Computed values

| Formula | Space group | Theory | Result |
|---|---|---|---|
| CsNpV2O8 | C2/m | r2SCAN shifted to the HSE06 gap | refractive index extrapolated to infinite wavelength 1.89; clamped-ion dielectric permittivity ε(∞) 3.57; n(589 nm) 1.97; double refraction at long wavelengths 0.029; optical birefringence at 589 nm 0.059; photon energy hν at the 1 per micron onset of direct absorption 2.61 eV |
| WCrMg2O6 | P21/c | r2SCAN+U shifted to the HSE06 gap | refractive index extrapolated to infinite wavelength 2.35; clamped-ion dielectric permittivity ε(∞) 5.52; n(589 nm) 2.41; double refraction at long wavelengths 0.093; optical birefringence at 589 nm 0.206; photon energy hν at the 1 per micron onset of direct absorption 1.44 eV |
| NpGaBa2O6 | Fm-3m | r2SCAN shifted to the HSE06 gap | refractive index extrapolated to infinite wavelength 2.05; clamped-ion dielectric permittivity ε(∞) 4.19; n(589 nm) 2.09; photon energy hν at the 1 per micron onset of direct absorption 2.96 eV; computed absorption threshold measured from the band-gap energy 0.42 eV; photon energy hν at the 10 per micron onset of direct absorption 4.98 eV |
| C12H11NO2S2 | P-1 | r2SCAN+rVV10 shifted to the HSE06 gap | refractive index extrapolated to infinite wavelength 1.90; clamped-ion dielectric permittivity ε(∞) 3.60; n(589 nm) 1.98; double refraction at long wavelengths 0.577; optical birefringence at 589 nm 0.700; constringence 13 |